Calculated properties

DFT (PBEsol) gives trigonal Cd6Sr2BaN6 (space group P-31m, No. 162) a volume of 16.7 A^3/atom.
hybrid DFT (HSE06) gives the (11-20) surface of hexagonal Gd2O3 (space group P-3m1) (5.6 Å film) a calculated band gap of 3.01 eV. In the lab, bulk Gd2O3 (Ia-3) shows a band gap of 5.6 eV.
rMS-RPBEl gives neutral platinum on the iridium site (Pt_Ir) in tetragonal PtIrCaSi2 (space group P4/nmm, No. 129) (30-atom cell, chemical potentials of the pure elements) (remark: doubtful: it includes the strain energy of another functional's geometry) an E_form of -0.20 eV.
DFT (PBEsol) predicts that monoclinic ZrLi2Na2S2O2 (space group C2/m, No. 12) (remark: doubtful: the cell and its end members may not have kept one structure) has an energy of mixing ΔE_mix (reference states: Na2Li2ZrO4 and Na2Li2ZrS4, both in space group C2/m) of 41.90 meV/atom.
rev-vdW-DF2 predicts that the (11-20) trigonal CoLiNa2H6 surface (space group P-3m1, No. 164) (t_film = 10.0 Å) has an ionization potential (IP) of 4.34 eV.
HSE06+D3(BJ) gives molybdenum on the niobium site (Mo_Nb) in monoclinic Nb2PdS6 (space group C2/m, No. 12) (1 of 6 replaced) a density of electronic states g(E) within roughly 0.4 eV on either side of the Fermi level of 0.130 states/eV per atom.
hybrid DFT (HSE06) predicts that orthorhombic FeHf3N (space group Cmcm, No. 63) has a density of electronic states g(E) within roughly 0.4 eV on either side of the Fermi level of 0.342 states/eV per atom.
DFT (PBEsol) gives vanadium on the tantalum site (next to 12 Co and 4 Ta) in tetragonal Co8Ta3Ti (space group P-4m2, No. 115) (1 of 6 replaced) a density of electronic states g(E) within roughly 0.4 eV on either side of the Fermi level of 1.445 states/eV per atom, a spin polarization near the Fermi level of -8.57 %, a total spin magnetic moment of the cell of 5.067 μB and a max. atomic spin moment m_s of 0.379 μB.
hybrid DFT (HSE06) gives the (311) antifluorite magnesium silicide surface (t_film = 11.4 Å) an ionization potential (IP) of 3.83 eV.
MS-B86bl predicts that the (101) tetragonal PtIr8 surface (space group I4/mmm, No. 139) (t_film = 13.9 Å) (remark: doubtful: it includes the strain energy of another functional's geometry) has an E_surf of 3.12 J/m2.
r2SCAN+D3(BJ) predicts that a neutral Cu interstitial in NbVI6 (space group P-31m) (24-atom cell) has a maximum displacement of a host atom from its unrelaxed position of 0.067 Å.
hybrid DFT (HSE06) predicts that alpha-strontium metasilicate (space group C2/c, No. 15) has a calculated max. energy gap near E_F of 6.403 eV and a calculated ε(lowest unoccupied) − ε(highest occupied) of 6.403 eV.